DFT results

Compound  Space group  Method  Free-carrier plasma frequency [eV]  rms band velocity at the Fermi level [×10⁵ m/s]  ρ_0λ product [×10⁻¹⁶ Ω m²]  Smallest principal plasma frequency [eV]  Maximum Drude plasma frequency [eV]  Resistivity–mean free path product along the best axis [×10⁻¹⁶ Ω m²]
Y₂Ir₃AuGa₄  #115  DFT-r2SCAN  4.12  4.99  15.2  2.94  4.60  12.4